Calculations on the C(As)–v(As) complex in gallium monoarsenide (spin magnetic moments of 1 and 0 μB in charge states +1 and 0, respectively) with DD-r²SCAN (remark: one charge is never the lowest (negative U)) yield a mass-weighted atomic displacement between the relaxed +1 and 0 charge states of 9.22 amu^½ Å and a max. atomic displacement, +1/0 of 0.81 Å.
Calculations on the reaction Si-H* + InEt3 → Si-InEt2* + C2H6 (ligand exchange on a hydrogen-ended surface) on (2×1) dimer reconstruction of silicon (100) bearing one chemisorbed hydrogen atom on each dimer atom (1.18 nm² supercell) with transition-state theory on HSE06-D3(BJ)//r²SCAN+rVV10 with a ωB97M-V cluster correction (remark: not checked against measurements) yield a log10 of the rate constant (s⁻¹) for reaction from the adsorbed state at 100 °C of -3.6, a log10 of the rate constant (s⁻¹) for reaction from the adsorbed state at 200 °C of -0.2, a log10 of the rate constant (s⁻¹) for reaction from the adsorbed state at 300 °C of 2.0 and a log10 of the rate constant (s⁻¹) for reaction from the adsorbed state at 400 °C of 3.5.
Calculations on Mn_3 on clean tetragonal W2N(001) (β-Mo2N structure) (lowest-energy motif found, surface reactions not excluded) with RPBE (remark: the same calculation in r2SCAN+rVV10 missed its lab check; it reacts with the surface, and a lower structure may well be missing; the surface is metastable, as it has a lower form) yield a −E_form per atom of the adsorbed cluster, relative to isolated adatoms (positive = stable) of 0.11 eV and an average binding energy per atom of the supported cluster, free-atom reference (positive = bound) of 3.52 eV.
With PBEsol on HSE06 geometries, we obtain for Cd(Al) in aluminium nitride (charge +1, spin 1, about C1 symmetry, nucleus: Al with 4 N at 1.88 to 1.89 Å, 3.81 Å from the atom with the most spin) a ²⁷Al C_Q of -2.72 MHz and a Voronoi spin population of the atom of 0.006 electrons.
Calculations on a ferroelectric o-phase (Pca21) HfO2 (001) layer between two grounded Zr (0001) contacts (8 cation layers, hexagonal close-packed Zr strained into lattice match with the film, sharp-interface monodomain model, P relative to Fm-3m fluorite) with r²SCAN+rVV10 (remark: not checked against measurements; the electrode is strained by up to 7.1%; an electrode reconstructed) yield a zero-field surface-normal polarization of the local structure at mid-thickness (cubic fluorite taken as P = 0) of 57.1 μC/cm², a displacement field D in the middle of the film of 57.7 μC/cm² and an ε_zz at the film center (relative to bulk at the same in-plane lattice) of -0.1 %.
With ωB97M-V/SMD//B3LYP-D4 with no outer waters, we obtain for [Ti(C2H4NO2)(OH)(H2O)3]²⁺ in aqueous solution (distorted octahedral, singlet, ligand bound by 1 O on N and 1 carbonyl O, protonated at amide N; ligand, in any protonation state: acetohydroxamate) a Wiberg bond order from Ti to the ligand's O on N of 0.83, a Wiberg index for Ti bonding to the carbonyl O of the ligand of 0.48, a WBO(Ti–OH) of 1.28, a minimum titanium–water Wiberg bond index of 0.38 and a largest Ti–water Wiberg bond order of 0.42.
Calculations on Os(C) in carbon (space group Fd-3m, cubic) (charge -1, spin 1/2, about C3v symmetry, nucleus: C with 3 C at 1.50 Å and 1 Os at 1.82 Å, 1.82 Å from the atom with the most spin) with HSE06 yield an isotropic ¹³C hyperfine coupling constant of 70.1 MHz, a ¹³C anisotropic hyperfine parameter b (A∥ = a + 2b) of 21.9 MHz, a Voronoi spin population of the atom of 0.180 electrons, an atomic s spin population ρ_s (PAW sphere) of 0.012 electrons and a p-orbital spin population in the atom's PAW sphere of 0.104 electrons.
With RPBE//r²SCAN+rVV10, we obtain for the reaction Al* + F* + SiCl4(g) → AlCl* + SiFCl3(g) at a top Al atom (originally bonded to 6 F) on α-AlF3(01-12), six-coordinated site (1.92 nm² surface cell) (remark: not checked against measurements) a reaction energy for uptake of the ligand of -0.04 eV.
Calculations on a Zn atom (with a share of the trapped electrons; neighbours O at 1.99, 2.05 and 2.11 Å; nearest metal Ga at 2.41 Å; 4.47 Å from the defect) at an O vacancy holding one H (charge -1; as H on metal; the missing O was bonded to 1 Ga and 3 Zn; nearest metals Ga at 1.8 Å, Zn at 2.0 Å, Zn at 2.0 Å, Zn at 2.6 Å and In at 3.3 Å) in a-InGaZnO (In:Ga:Zn = 1:3:6) with HSE06 on r²SCAN geometries (remark: such values missed their lab check; a learned potential made the glass; it may ionize in a larger cell; metals trap two of the electrons, and in HSE06 such forms are almost never as stable as charge +1) yield a zinc-67 quadrupolar coupling C_Q of 30.9 MHz and a quadrupolar asymmetry of 0.41.
Calculations on Zr on Al's site in RuAl (space group Pm-3m) (rich limits set by the pure elements or spontaneous vacancies, ignoring other compounds) with RPBE on r²SCAN geometries (remark: not checked against measurements) yield a dissolution energy of Zr from bulk Zr (Ru-rich) of -1.30 eV and a dissolution energy of Zr from bulk Zr (Al-rich) of -0.03 eV.
Calculations on a Ga atom (bonded to 4 O; 2.52 Å from the defect) at interstitial H (charge -1; as a hydroxyl; nearest metals Ga at 2.5 Å, In at 2.7 Å, In at 2.8 Å, In at 3.2 Å and Ga at 3.2 Å) in amorphous In-Ga-Zn oxide (In:Ga:Zn = 1:4:1) with r2SCAN (remark: not checked against measurements; a learned potential made the glass; metals trap two of the electrons, and in HSE06 such forms are almost never as stable as charge +1; without the cell's charged background, about 0.2 eV higher per unit of positive charge; with the core hole its sign may differ) yield an initial-state Ga 1s core-level shift (CLS) from the mean Ga binding energy in the defect-free film of -0.05 eV and an initial-state Ga 1s core-level binding energy shift relative to the same atom in the defect-free structure of -0.02 eV.
Calculations on an In atom (bonded to 7 O; 2.88 Å from the defect) at interstitial H (charge +1; as a hydroxyl; nearest metals Zn at 2.5 Å, In at 2.5 Å, Ga at 2.7 Å, In at 2.7 Å and In at 2.9 Å) in a-InGaZnO (In:Ga:Zn = 2:1:1) with HSE06 on r²SCAN geometries (remark: such values missed their lab check, which had only other elements; a learned potential made the glass; includes a lasting rearrangement of the glass) yield a ¹¹⁵In C_Q of -176 MHz.
With B3LYP-D4/C-PCM, we obtain for the third transition state in the aqueous cleavage of the Si-Ge bond of Si(GeH3)(SiH3)(OH)-GeH3 (a cluster model of SiGe) by F⁻ (3 further explicit waters, etchant at 1 mol/L, associative path; at this point: H transfer) a Si–Ge distance to the leaving group of 4.060 Å and a magnitude of the unstable-mode frequency of 1246 cm-1.
With transition-state theory with Eckart tunneling on CCSD(T)//ωB97X-D3(BJ), we obtain for the gas-phase protolysis B(CH3)2(NH2) + NH3 → B(CH3)(NH2)2 + CH4 (remark: the same calculation in ωB97M-V missed its lab check on rates) a log10 k at 100 °C (high-pressure limit, k in cm³ molecule⁻¹ s⁻¹) of -37.5, a log10 k at 200 °C (high-pressure limit, k in cm³ molecule⁻¹ s⁻¹) of -32.6, a log10 k at 300 °C (high-pressure limit, k in cm³ molecule⁻¹ s⁻¹) of -29.2 and a log10 k at 400 °C (high-pressure limit, k in cm³ molecule⁻¹ s⁻¹) of -26.7.
Calculations on a C atom (in C5H14OSbSiTe; bonded to 2 H, O and C) of the adsorbed product of the step O-Sb(OEt)2* + Te(SiMe3)2 → O-Sb(OEt)(Te(SiMe3))* + SiMe3(OEt) (earlier: Sb(OEt)3 binds at O-H and loses OEt as EtOH) on hydroxylated α-cristobalite SiO2(101) (single silanols, 4.9 OH/nm²) (surface concentration Γ = 0.61 nm⁻²) with r²SCAN ΔSCF on r²SCAN+rVV10 geometries (remark: not checked against measurements; the product may have lower forms) yield an initial-state part of the C 1s shift (relative to C bonded to 2 H, O and C in gaseous Sb(OEt)3) of 0.73 eV.
With r²SCAN+rVV10, we obtain for a C atom (bonded to O and Co; one of 2 alike) of intact adsorbed dicobalt hexacarbonyl tert-butylacetylene on bare Cu(111) (coverage 0.67 per nm²) (remark: partly dissociated, with a bond stretched by over 18%) a r(C-O) of 1.14 Å, a r(C-Co) of 1.75 Å and a height along the surface normal, measured from the adsorbate-free slab's topmost heavy atom of 3.5 Å.